Simulation summary

crystal & case & theory & remark & result \\
\hline
germanium vacancy (V_Ge) in the vicinity of the Ge(001)-Al$_{2}$O$_{3}$ interface & 4.7 Å into the Ge from interface 1, the upper (001) face of Ge against Al2O3, at a site bonded to 4 Ge & TASK & one site in one model; includes a wider rearrangement of the stack; not converged with the cell's size; the same calculation in HSE06 missed its lab check & effective U for charge state -3 0.34 eV \\
near-interfacial O vacancy in the HfO$_{2}$/GaAs(001) heterostructure (Ga-terminated substrate) & 4.4 Å into the amorphous HfO2 from interface 2, the lower cation-terminated (001) face of GaAs against HfO2, at a site bonded to 3 Hf & HSE06 & one site in one model; a lower structure may be missing; this method missed its lab check & effective U for charge state +1 0.17 eV \\
silicon vacancy (V_Si) in the vicinity of the Si(001)-Si$_{2}$N$_{2}$O interface & 7.8 Å into the Si from interface 1, at a site bonded to 4 Si & r2SCAN & one site in one model; a nearby site is lower; a lower state of another sort isn't counted; the same calculation in HSE06 missed its lab check & effective U for charge state +1 0.16 eV; effective U for charge state 0 0.60 eV; effective U for charge state -1 0.27 eV; effective U for charge state -2 0.56 eV \\
H interstitial near the amorphous HfO$_{2}$/amorphous SiO$_{2}$ interface & 0.8 Å into the amorphous HfO2 from interface 1, bonded to 1 O at charge +1, bonded to 2 Hf at charge -1 & TASK & one site in one model; the H stays a proton, with its electrons on the stack's own atoms; the same calculation in HSE06 missed its lab check & effective U for charge state 0 -3.40 eV \\
interstitial H near the interface of SiO2 on relaxed Si0.75Ge0.25(001) & 5.8 Å into the amorphous SiO2 from interface 2, bonded to 1 O at charge +1, bonded to 1 Si at charge -1 & TASK & one site in one model; its depth differs with its charge; the same calculation in HSE06 missed its lab check & effective U for charge state 0 -1.19 eV \\
Si vacancy near the SiO$_{2}$/SiC (4H) interface on the polar faces, structure model 4 & 6.4 Å into the 4H-SiC from interface 2, the C face, (000-1), of 4H-SiC against SiO2, at a site bonded to 4 C & TASK & one site in one model; the defect moves or rebonds away from this site; a broken-symmetry spin state; the same calculation in HSE06 missed its lab check & effective U for charge state +1 0.79 eV; effective U for charge state 0 -0.82 eV; effective U for charge state -1 1.07 eV \\
N on O's site near the interface of amorphous Al2O3 on amorphous InGaZnO4 & 1.4 Å into the amorphous Al2O3 from interface 2, at a site bonded to 3 Al & HSE06 & one site in one model; includes a wider rearrangement of the stack; not converged with the cell's size; this method missed its lab check & effective U for charge state +2 -0.69 eV \\
C interstitial near the amorphous Al$_{2}$O$_{3}$/amorphous InGaZn$_{4}$O$_{7}$ interface & 1.3 Å into the amorphous Al2O3 from interface 2, bonded to 2 O + 1 Zn at charge +2, bonded to 1 Al + 1 In + 2 O at charge 0 & HSE06 & one site in one model; includes a wider rearrangement of the stack; not converged with the cell's size; its depth differs with its charge; this method missed its lab check & effective U for charge state +1 -0.66 eV \\